Calculated properties

H12Si108 model of a-Si:H with 10% H, reaction Si-H + H2S → Si-SH + H2 of one molecule with one Si-H bond, at one 1.49 Å bond picked for a low transition state, with the attacked Si bonded to 1 H and 3 Si, and the leaving H to 1 Si, at the transition state / r2SCAN+rVV10 (remark: a learned potential made the glass; other bonds change too) / imaginary vibrational frequency with the remaining glass atoms frozen 444 1/cm / Si–H distance for the scissile bond (attacked to departing atom) 2.09 Å / d(Si–S) between the attacked atom and the S from the molecule 3.15 Å / d(S_molecule–H_transferred) 2.23 Å / distance between the leaving H and the transferred H 0.79 Å
HfSiO4 (amorphous), reaction Hf-O + CH3OH → Hf-OCH3 + H-O of one molecule with one Hf-O bond, at one 1.98 Å bond picked for a low transition state, with the attacked Hf bonded to 6 O, and the leaving O to 1 Si and 1 Hf at an angle of 142° to the bond, at the transition state / r2SCAN+rVV10 (remark: a learned potential made the glass; other bonds change too; the attacked bond doesn't fully break; a higher saddle may lie on the way) / imaginary vibrational frequency with the remaining glass atoms frozen 169 1/cm / Hf–O distance for the scissile bond (attacked to departing atom) 2.26 Å / d(Hf–O) between the attacked atom and the O from the molecule 2.25 Å / d(O_molecule–H_transferred) 1.25 Å / d(O_leaving–H_transferred) 1.17 Å
amorphous Si36F8O68 representing fluorosilicate glass (SiOF) with 7 at.% F, reaction Si-F + H2S → Si-SH + HF of one molecule with one Si-F bond, at one 1.58 Å bond picked for a low transition state, with the attacked Si bonded to 1 F and 3 O, and the leaving F to 1 Si, at the transition state / r2SCAN+rVV10 (remark: the glass is a bond-switching model) / imaginary vibrational frequency with the remaining glass atoms frozen 635 1/cm / Si–F distance for the scissile bond (attacked to departing atom) 1.95 Å / d(Si–S) between the attacked atom and the S from the molecule 2.31 Å / d(S_molecule–H_transferred) 1.52 Å / d(F_leaving–H_transferred) 1.28 Å
HfAl2O5 (amorphous), reaction Hf-O + H2 → Hf-H + H-O of one molecule with one Hf-O bond, at one 2.11 Å bond picked as typical, with the attacked Hf bonded to 7 O, and the leaving O to 2 Al and 1 Hf at angles of 100° and 101° to the bond, at the transition state / r2SCAN+rVV10 (remark: a learned potential made the glass; other bonds change too; the attacked bond doesn't fully break) / imaginary vibrational frequency with the remaining glass atoms frozen 105 1/cm / Hf–O distance for the scissile bond (attacked to departing atom) 2.35 Å / r(Hf_attacked–H_mol) for the molecule's attacking atom 2.13 Å / H–H separation between the attacking and transferring atoms of the molecule 0.88 Å / d(O_leaving–H_transferred) 1.33 Å
hydrogenated amorphous silicon carbide (SiC:H) with 42% H (modelled as Si40C44H60), reaction Si-Si + H2S → Si-SH + H-Si of one molecule with one Si-Si bond, at one 2.39 Å bond picked for a low product, with the attacked Si bonded to 2 C and 2 Si, and the leaving Si to 1 H, 2 C and 1 Si at angles of 98°, 116° and 116° to the bond, at the transition state / r2SCAN+rVV10 (remark: the glass is a bond-switching model; other bonds change too) / imaginary vibrational frequency with the remaining glass atoms frozen 942 1/cm / interatomic distance between the attacked and leaving silicon atoms 2.77 Å / d(Si–S) between the attacked atom and the S from the molecule 2.86 Å / d(S_molecule–H_transferred) 1.94 Å / d(Si_leaving–H_transferred) 2.04 Å
amorphous SiOₓ with x = 1.75 (modelled as Si40O70), reaction Si-O + H2 → Si-H + H-O of one molecule with one Si-O bond, at one 1.63 Å bond picked for a low product, with the attacked Si bonded to 4 O, and the leaving O to 2 Si at an angle of 139° to the bond, at the transition state / r2SCAN+rVV10 (remark: the glass is a bond-switching model) / imaginary vibrational frequency with the remaining glass atoms frozen 1084 1/cm / Si–O distance for the scissile bond (attacked to departing atom) 1.93 Å / r(Si_attacked–H_mol) for the molecule's attacking atom 1.66 Å / H–H separation between the attacking and transferring atoms of the molecule 1.05 Å / d(O_leaving–H_transferred) 1.19 Å